DFT results

crystal  symmetry  method  volume [Å³ per atom]
tetragonal YbZrWO6  P4mm, #99  LDA+U  13.2
tetragonal PbSn4S5  I4/mmm, #139  PBEsol  24.1